RPBE gives an isolated sheet of molybdenum(IV) sulfide an electron affinity of 4.3 eV.

HSEsol gives an isolated sheet of zirconium disulphide (both in-plane lattice constants changed by +1.5%) an electron affinity of 5.0 eV.

PW91 predicts that a sheet of SbI3 has an electron affinity of 3.9 eV.

GGA-PBEsol predicts that an isolated sheet of hafnium(IV) sulfide (both in-plane lattice constants changed by -1.5%) has an electron affinity of 5.2 eV.

DFT-LDA gives an isolated sheet of tungsten(IV) telluride an electron affinity of 3.7 eV.

GGA-PBE predicts that a sheet of Hf2Zr2Se3S5 (-1.5% biaxial strain in its plane) has an electron affinity of 5.3 eV.

r2SCAN meta-GGA gives an isolated sheet of PtSnSe$_{4}$ (both in-plane lattice constants changed by +0.5%) an electron affinity of 4.7 eV.

r2SCAN meta-GGA gives an isolated sheet of aluminum triiodide an electron affinity of 3.6 eV.

DFT-LDA gives a sheet of Ba2SnGeSe4 (remark: doubtful) an electron affinity of 2.9 eV.

GGA-PBEsol predicts that an isolated sheet of Bi$_{5}$SbSeTe$_{8}$ (both in-plane lattice constants changed by +1%) has an electron affinity of 4.7 eV.

GGA-PBE predicts that a sheet of WMoS2Se2 has an electron affinity of 4.0 eV.

GGA-PBE gives a sheet of Sn2GeSe6 (+6% biaxial strain in its plane) an electron affinity of 5.9 eV.

HSE06@PBE gives a sheet of HfSe2 (+1.6% biaxial strain in its plane) an electron affinity of 4.5 eV.

HSE06 hybrid DFT gives an isolated sheet of bismuth trisulfide an electron affinity of 5.1 eV.

HSE06 hybrid DFT predicts that an isolated sheet of MnCdCl$_{4}$ has an electron affinity of 3.1 eV.

GGA-PBEsol predicts that an isolated sheet of GaCrS$_{2}$Cl$_{2}$ (remark: doubtful) has an electron affinity of 5.7 eV.

GGA-PBEsol gives a sheet of ZrSn2S3Se3 (on the lattice of TiSn2S3Se3) (remark: doubtful) an electron affinity of 5.6 eV.

HSE06 hybrid DFT predicts that an isolated sheet of SnTiTeSSe$_{2}$ (both in-plane lattice constants changed by +1%) (remark: doubtful: the step to a band edge, which was taken from another method's bands, may not hold here) has an electron affinity of 5.7 eV.

GGA-PBEsol predicts that an isolated sheet of Cr$_{4}$S$_{3}$OBr$_{4}$ (remark: doubtful) has an electron affinity of 5.2 eV.

GGA-PBE predicts that an isolated sheet of TiMnCl$_{6}$ (both in-plane lattice constants changed by -2.4%) has an electron affinity of 5.4 eV.

BLYP gives an isolated sheet of PtSnS$_{4}$ (uniaxial strain ε$_{xx}$ = +3%, x ∥ shortest lattice vector) an electron affinity of 4.9 eV.

HSE06 hybrid DFT gives an isolated sheet of tin(IV) oxide (constrained to the PtO$_{2}$ lattice) an electron affinity of 5.0 eV.

GGA-PBEsol gives a sheet of GeSb2SeTe3 (remark: doubtful) an electron affinity of 5.0 eV.

GGA-PBE predicts that an isolated sheet of Sn$_{3}$GeS$_{8}$ (uniaxial strain ε$_{xx}$ = +1%, x ∥ shortest lattice vector) has an electron affinity of 5.9 eV.

GGA-PBE gives an isolated sheet of MoSeTe (uniaxial strain ε$_{yy}$ = +1.2%, y in-plane and ⊥ shortest lattice vector) an electron affinity of 3.9 eV.

HSE06 hybrid DFT gives a sheet of HfSnN2Cl2 (remark: doubtful) an electron affinity of 4.5 eV.

PW91 predicts that an isolated sheet of antimony(III) sulfide (both in-plane lattice constants changed by +2%) has an electron affinity of 4.9 eV.

PBE+D3(BJ) predicts that an isolated sheet of GaInTe$_{2}$ (remark: doubtful) has an electron affinity of 3.9 eV.

rev-vdW-DF2 predicts that an isolated sheet of molybdenum(IV) telluride (both in-plane lattice constants changed by +1%) has an electron affinity of 4.1 eV.

revPBE+D3(BJ) gives an isolated sheet of LaOBiS$_{2}$ (both in-plane lattice constants changed by +0.8%) an electron affinity of 4.2 eV.

HSE06 hybrid DFT predicts that a sheet of GaGe2SbS5 (remark: doubtful) has an electron affinity of 4.2 eV.

HSE06 hybrid DFT gives a sheet of Bi2Sb2SeS3Te2 (remark: doubtful) an electron affinity of 4.7 eV.